Simulation summary

r2SCAN meta-GGA gives tetragonal Sn3Ge2Si [I-4m2] (remark: without LO-TO splitting) a highest phonon wavenumber at q = 0 (without LO–TO splitting) of 339 cm-1.
r2SCAN meta-GGA predicts that orthorhombic SrO3 [Aea2] (+1.5% shear strain between [100] and [010]) (remark: without LO-TO splitting) has a highest phonon wavenumber at q = 0 (without LO–TO splitting) of 918 cm-1.